DFT results

Crystal, Space group, System, Functional, Result
monoclinic BaTiF₅, C2/c, "Va_F× (site 1 of 3), supercell size: 42 atoms, reference: pure elements", r2SCAN+D3(BJ), defect formation enthalpy ΔH_f 6.43 eV
(001)-oriented tetragonal Mn₂Ge surface, I4/mmm, 12.3 Å thick layer, PBEsol+SOC, density of states within about 0.2 eV of the Fermi energy 0.911 states/eV per atom; largest single-site spin moment (m_max) 2.499 Bohr magnetons; largest absolute orbital contribution to an atom's magnetic moment 0.022 Bohr magnetons